| compound | space group | method | remark | formation energy [eV per atom] |
|---|---|---|---|---|
| InGaSbAs | P4/nmm | PET-MAD-S 1.6 (machine-learned potential) | - | -0.01 |
| Zr2Cu4ZnAl | P-3m1 | BEEF-vdW | - | -0.26 |
| MoWAu10 | C2/m | DFT (r2SCAN) | - | 0.30 |
| LiAlI4 | I-4 | SG4 | doubtful: it relaxed to a cell whose proportions differ from the given one's by over 8% | -0.95 |
| YScTa | I4mm | MS-PBEl | - | 0.28 |
| Na2TlPBr6 | R-3 | optPBE-vdW | - | -1.14 |
| TaSiAs | P4/nmm | hybrid DFT (HSE06) | doubtful: it includes the strain energy of another functional's geometry | -0.62 |
| Fe6BGe2 | P-62m | r²SCAN-L | doubtful: it includes the strain energy of another functional's geometry | -0.13 |
| Sn4GeSe5 | I4 | DFT (r2SCAN) | - | -0.35 |
| InGa3AlN5 | R3m | rev-vdW-DF2 | doubtful: it includes the strain energy of another functional's geometry | -0.61 |
| Co3Rh | Pm-3m | DFT (LDA) | doubtful: it includes the strain energy of another functional's geometry | 0.13 |
| TaPt2Se4Te2 | C2/m | DFT-PBEsol | doubtful: it includes the strain energy of another functional's geometry | -0.27 |